Simulation summary

formula	system	functional	remark	zinc 2p core-level binding energy minus its mean value in the film without defects [eV]
amorphous In-Zn-O with In:Zn = 1:2	Zn atom (neighbours O at 1.95, 1.96 and 2.03 Å; H at 1.60 Å; nearest metal Zn at 2.69 Å; 1.6 Å from the defect) at interstitial H (charge -1; as H on metal; nearest metals Zn at 1.6 Å, In at 1.8 Å, Zn at 2.4 Å, Zn at 2.9 Å and Zn at 3.1 Å)	HSE06 ΔSCF on r2SCAN geometries	not checked against measurements; a learned potential made the glass; usually not the lowest form at this charge; without the cell's charged background, about 0.2 eV higher per unit of positive charge	0.07
amorphous Ga-Zn-O with Ga:Zn = 1:1	Zn atom (neighbours O at 1.88, 1.95, 2.03 and 2.10 Å; nearest metal Zn at 2.88 Å), defect-free, quenched sample 8	r2SCAN ΔSCF	not checked against measurements; a learned potential made the glass	-0.04
a-In–Ga–Zn–O with cation ratio In:Ga:Zn = 3:1:1	Zn atom (neighbours O at 2.03, 2.06, 2.09, 2.12 and 2.22 Å; nearest metal In at 3.07 Å), defect-free, quenched sample 6	LAK ΔSCF on r2SCAN geometries	not checked against measurements; a learned potential made the glass	0.18
a-In–Ga–Zn–O with cation ratio In:Ga:Zn = 1:3:6	Zn atom (neighbours O at 1.83, 1.89 and 1.99 Å; nearest metal Zn at 2.82 Å; 2.47 Å from the defect) at an O vacancy (charge +2; the missing O was bonded to 1 Ga and 3 Zn; nearest metals Zn at 2.0 Å, Zn at 2.5 Å, Zn at 2.8 Å, Zn at 2.8 Å and Ga at 3.0 Å)	LAK ΔSCF on r2SCAN geometries	not checked against measurements; a learned potential made the glass; includes a lasting rearrangement of the glass; without the cell's charged background, about 0.2 eV higher per unit of positive charge	1.10